trigonal Rh-Sn compound Rh3Sn2 (P-3m1, trigonal) by r2SCAN, harmonic => r2SCAN-calculated lowest optical vibrational frequency at Γ (minus sign for imaginary modes) 98 cm⁻¹, maximum Γ-point phonon frequency ω_max (r²SCAN, no non-analytic term correction) 227 cm⁻¹, DFT (r2SCAN) frequency of the lowest-lying period-doubling lattice mode (imaginary taken as negative) 39 cm⁻¹, wavenumber of the largest imaginary mode at the r²SCAN level (written as negative, 0 if absent) 0 cm⁻¹, highest frequency in the r²SCAN phonon dispersion 236 cm⁻¹, mean phonon wavenumber at the r²SCAN level 153 cm⁻¹
Sc4InN3 (P63/mmc) by r2SCAN, harmonic => r2SCAN-calculated lowest optical vibrational frequency at Γ (minus sign for imaginary modes) 53 cm⁻¹, maximum Γ-point phonon frequency ω_max (r²SCAN, no non-analytic term correction) 586 cm⁻¹, DFT (r2SCAN) frequency of the lowest-lying period-doubling lattice mode (imaginary taken as negative) 28 cm⁻¹, wavenumber of the largest imaginary mode at the r²SCAN level (written as negative, 0 if absent) 0 cm⁻¹, highest frequency in the r²SCAN phonon dispersion 591 cm⁻¹, mean phonon wavenumber at the r²SCAN level 324 cm⁻¹
NaNbN2 (R-3m) by r2SCAN, harmonic => r2SCAN-calculated lowest optical vibrational frequency at Γ (minus sign for imaginary modes) -140 cm⁻¹, maximum Γ-point phonon frequency ω_max (r²SCAN, no non-analytic term correction) 661 cm⁻¹, DFT (r2SCAN) frequency of the lowest-lying period-doubling lattice mode (imaginary taken as negative) -155 cm⁻¹, wavenumber of the largest imaginary mode at the r²SCAN level (written as negative, 0 if absent) -155 cm⁻¹, highest frequency in the r²SCAN phonon dispersion 691 cm⁻¹
CaRh2Si (P63/mmc) by r2SCAN, harmonic => r2SCAN-calculated lowest optical vibrational frequency at Γ (minus sign for imaginary modes) 43 cm⁻¹, maximum Γ-point phonon frequency ω_max (r²SCAN, no non-analytic term correction) 448 cm⁻¹, DFT (r2SCAN) frequency of the lowest-lying period-doubling lattice mode (imaginary taken as negative) 28 cm⁻¹, wavenumber of the largest imaginary mode at the r²SCAN level (written as negative, 0 if absent) 0 cm⁻¹, highest frequency in the r²SCAN phonon dispersion 448 cm⁻¹, mean phonon wavenumber at the r²SCAN level 188 cm⁻¹
orthorhombic ZrGe (zirconium monogermanide) (Pnma, orthorhombic) by r2SCAN, harmonic => r2SCAN-calculated lowest optical vibrational frequency at Γ (minus sign for imaginary modes) 102 cm⁻¹, maximum Γ-point phonon frequency ω_max (r²SCAN, no non-analytic term correction) 255 cm⁻¹, DFT (r2SCAN) frequency of the lowest-lying period-doubling lattice mode (imaginary taken as negative) 72 cm⁻¹, wavenumber of the largest imaginary mode at the r²SCAN level (written as negative, 0 if absent) 0 cm⁻¹, highest frequency in the r²SCAN phonon dispersion 256 cm⁻¹, mean phonon wavenumber at the r²SCAN level 178 cm⁻¹
tetragonal Sr-Sc-Pt compound SrScPt (P4/nmm, tetragonal) by r2SCAN+rVV10, harmonic => r2SCAN-calculated lowest optical vibrational frequency at Γ (minus sign for imaginary modes) 57 cm⁻¹, maximum Γ-point phonon frequency ω_max (r²SCAN, no non-analytic term correction) 276 cm⁻¹, DFT (r2SCAN) frequency of the lowest-lying period-doubling lattice mode (imaginary taken as negative) 23 cm⁻¹, wavenumber of the largest imaginary mode at the r²SCAN level (written as negative, 0 if absent) 0 cm⁻¹, highest frequency in the r²SCAN phonon dispersion 286 cm⁻¹, mean phonon wavenumber at the r²SCAN level 122 cm⁻¹
monoclinic Sr8Ca15ZnSb16 (strontium calcium zinc antimonide) (Cm, monoclinic) by r2SCAN, harmonic => r2SCAN-calculated lowest optical vibrational frequency at Γ (minus sign for imaginary modes) 40 cm⁻¹, maximum Γ-point phonon frequency ω_max (r²SCAN, no non-analytic term correction) 219 cm⁻¹, wavenumber of the largest imaginary mode at the r²SCAN level (written as negative, 0 if absent) 0 cm⁻¹, highest frequency in the r²SCAN phonon dispersion 221 cm⁻¹, mean phonon wavenumber at the r²SCAN level 120 cm⁻¹, ratio of upper to lower edge energy of the lowest-energy phonon gap with the r2SCAN meta-GGA (taken as 1 if gapless) 1
monoclinic Sc3Ti2N4 (scandium titanium nitride) (C2/m, monoclinic) by r2SCAN, harmonic => r2SCAN-calculated lowest optical vibrational frequency at Γ (minus sign for imaginary modes) 203 cm⁻¹, maximum Γ-point phonon frequency ω_max (r²SCAN, no non-analytic term correction) 611 cm⁻¹, DFT (r2SCAN) frequency of the lowest-lying period-doubling lattice mode (imaginary taken as negative) 113 cm⁻¹, wavenumber of the largest imaginary mode at the r²SCAN level (written as negative, 0 if absent) 0 cm⁻¹, highest frequency in the r²SCAN phonon dispersion 620 cm⁻¹, mean phonon wavenumber at the r²SCAN level 377 cm⁻¹
delafossite CuRhO2 (R-3m), element: Cu by r2SCAN, harmonic => r2SCAN-calculated lowest optical vibrational frequency at Γ (minus sign for imaginary modes) 138 cm⁻¹, maximum Γ-point phonon frequency ω_max (r²SCAN, no non-analytic term correction) 695 cm⁻¹, DFT (r2SCAN) frequency of the lowest-lying period-doubling lattice mode (imaginary taken as negative) 43 cm⁻¹, wavenumber of the largest imaginary mode at the r²SCAN level (written as negative, 0 if absent) 0 cm⁻¹, highest frequency in the r²SCAN phonon dispersion 720 cm⁻¹, mean phonon wavenumber at the r²SCAN level 372 cm⁻¹
KAuO (I4/mmm) by r2SCAN, harmonic => r2SCAN-calculated lowest optical vibrational frequency at Γ (minus sign for imaginary modes) 39 cm⁻¹, maximum Γ-point phonon frequency ω_max (r²SCAN, no non-analytic term correction) 555 cm⁻¹, DFT (r2SCAN) frequency of the lowest-lying period-doubling lattice mode (imaginary taken as negative) 26 cm⁻¹, wavenumber of the largest imaginary mode at the r²SCAN level (written as negative, 0 if absent) 0 cm⁻¹, highest frequency in the r²SCAN phonon dispersion 569 cm⁻¹, mean phonon wavenumber at the r²SCAN level 214 cm⁻¹
hexagonal Sc-Zr compound ScZr3 (P63/mmc, hexagonal) by r2SCAN, harmonic => r2SCAN-calculated lowest optical vibrational frequency at Γ (minus sign for imaginary modes) 86 cm⁻¹, maximum Γ-point phonon frequency ω_max (r²SCAN, no non-analytic term correction) 202 cm⁻¹, DFT (r2SCAN) frequency of the lowest-lying period-doubling lattice mode (imaginary taken as negative) 66 cm⁻¹, wavenumber of the largest imaginary mode at the r²SCAN level (written as negative, 0 if absent) 0 cm⁻¹, highest frequency in the r²SCAN phonon dispersion 225 cm⁻¹, mean phonon wavenumber at the r²SCAN level 145 cm⁻¹
alpha-ThSi2-type LaSi2 (I41/amd) by r2SCAN, harmonic => r2SCAN-calculated lowest optical vibrational frequency at Γ (minus sign for imaginary modes) 106 cm⁻¹, maximum Γ-point phonon frequency ω_max (r²SCAN, no non-analytic term correction) 420 cm⁻¹, DFT (r2SCAN) frequency of the lowest-lying period-doubling lattice mode (imaginary taken as negative) 63 cm⁻¹, wavenumber of the largest imaginary mode at the r²SCAN level (written as negative, 0 if absent) 0 cm⁻¹, highest frequency in the r²SCAN phonon dispersion 421 cm⁻¹, mean phonon wavenumber at the r²SCAN level 203 cm⁻¹
tetragonal Sc2Ni3IrGe4 (scandium nickel iridium germanide) (P4mm, tetragonal) by r2SCAN, harmonic => r2SCAN-calculated lowest optical vibrational frequency at Γ (minus sign for imaginary modes) 60 cm⁻¹, maximum Γ-point phonon frequency ω_max (r²SCAN, no non-analytic term correction) 308 cm⁻¹, DFT (r2SCAN) frequency of the lowest-lying period-doubling lattice mode (imaginary taken as negative) -40 cm⁻¹, wavenumber of the largest imaginary mode at the r²SCAN level (written as negative, 0 if absent) -40 cm⁻¹, highest frequency in the r²SCAN phonon dispersion 321 cm⁻¹
orthorhombic Pr2SiN3 (Cmce, orthorhombic) by r2SCAN, harmonic => r2SCAN-calculated lowest optical vibrational frequency at Γ (minus sign for imaginary modes) -10 cm⁻¹, maximum Γ-point phonon frequency ω_max (r²SCAN, no non-analytic term correction) 1075 cm⁻¹, DFT (r2SCAN) frequency of the lowest-lying period-doubling lattice mode (imaginary taken as negative) 28 cm⁻¹, highest frequency in the r²SCAN phonon dispersion 1077 cm⁻¹
orthorhombic Na-Au-Sn compound Na3Au2Sn (Fmm2, orthorhombic) by r2SCAN, harmonic => r2SCAN-calculated lowest optical vibrational frequency at Γ (minus sign for imaginary modes) 58 cm⁻¹, maximum Γ-point phonon frequency ω_max (r²SCAN, no non-analytic term correction) 195 cm⁻¹, DFT (r2SCAN) frequency of the lowest-lying period-doubling lattice mode (imaginary taken as negative) 4 cm⁻¹, wavenumber of the largest imaginary mode at the r²SCAN level (written as negative, 0 if absent) 0 cm⁻¹, highest frequency in the r²SCAN phonon dispersion 202 cm⁻¹, mean phonon wavenumber at the r²SCAN level 112 cm⁻¹
monoclinic CuGe2As3 (Cc, monoclinic) by r2SCAN+rVV10, harmonic => r2SCAN-calculated lowest optical vibrational frequency at Γ (minus sign for imaginary modes) 57 cm⁻¹, maximum Γ-point phonon frequency ω_max (r²SCAN, no non-analytic term correction) 280 cm⁻¹, DFT (r2SCAN) frequency of the lowest-lying period-doubling lattice mode (imaginary taken as negative) 46 cm⁻¹, wavenumber of the largest imaginary mode at the r²SCAN level (written as negative, 0 if absent) 0 cm⁻¹, highest frequency in the r²SCAN phonon dispersion 285 cm⁻¹, mean phonon wavenumber at the r²SCAN level 178 cm⁻¹